DFT results

PtCu3 (Pm-3m, #221), Ru_Pt, 1 in 8 / PBEsol+DMFT / largest lasting moment of a d shell in the paramagnet: 0.628 μB / largest instantaneous moment of a d shell: 1.557 μB
CsRbMgMnF6 (Pmmm, #47) / PBEsol+DMFT / largest lasting moment of a d shell in the paramagnet: 4.920 μB / largest instantaneous moment of a d shell: 4.928 μB
Sc4FeCo3 (I4/mmm, #139) / PBEsol+DMFT / largest lasting moment of a d shell in the paramagnet: 0.370 μB / largest instantaneous moment of a d shell: 1.681 μB / mass enhancement of the quasiparticles: 1.383
BaMnS2O8 (R-3, #148), Mn_i⁰, 36-atom cell / PBEsol+DMFT / largest lasting moment of a d shell in the paramagnet: 4.884 μB / largest instantaneous moment of a d shell: 4.896 μB